Simulation summary

| Compound | Case | Functional | Remark | C_Q(⁷¹Ga) [MHz] | η_Q |
|---|---|---|---|---|---|
| amorphous InGaZnO4 of low density (5.53 g/cm³) | Ga atom (neighbours O at 1.83, 1.85 and 1.87 Å; H at 1.63 Å; nearest metal Ga at 3.10 Å; 1.63 Å from the defect) at an O vacancy holding one H (charge +1; as H on metal; the missing O was bonded to 1 Ga and 2 Zn; nearest metals Ga at 1.7 Å, Zn at 1.8 Å, Zn at 2.4 Å, Zn at 3.3 Å and Zn at 3.4 Å) | HSE06 on r2SCAN geometries | such values missed their lab check; a learned potential made the glass | -10.5 | 0.65 |